BiPdLi(10-10) (P63/mmc, hexagonal)
functional: r2SCAN+rVV10
surface energy: 0.78 J/m2

Pt7OsRu8VSc15(001) (Cm, monoclinic)
functional: DFT-r2SCAN
surface energy: 1.89 J/m2

Sc2Hf3Ge4 (Pnma), (100) surface
functional: DFT-r2SCAN
surface energy: 1.62 J/m2

Au2PtBa2(101) (Cmce, orthorhombic)
functional: DFT-r2SCAN
surface energy: 0.56 J/m2

Ba2O(11-20) (P-3m1, trigonal)
functional: r2SCAN+rVV10
surface energy: 0.28 J/m2

ordered Ge0.75Si0.25(01-12) (P3m1, trigonal)
functional: r2SCAN+rVV10
remark: may be polar
surface energy: 1.42 J/m2

PbLi2O2(001) (I4/mmm, tetragonal)
functional: DFT-r2SCAN
remark: perhaps lowered by a distortion
surface energy: 2.46 J/m2

Pt3Ni2(105) (I4/mmm, tetragonal)
functional: DFT-r2SCAN
surface energy: 1.75 J/m2